Ca₄N₂Sn₃Sr₃ in Cmmm
functional: DFT (r2SCAN)
imaginary dielectric function ε2 (interband only) at 0.5 eV: 12
imaginary dielectric function ε2 (interband only) at 0.75 eV: 4.5
imaginary dielectric function ε2 (interband only) at 1 eV: 5.1
imaginary dielectric function ε2 (interband only) at 1.25 eV: 9.1
imaginary dielectric function ε2 (interband only) at 1.5 eV: 13
imaginary dielectric function ε2 (interband only) at 2 eV: 10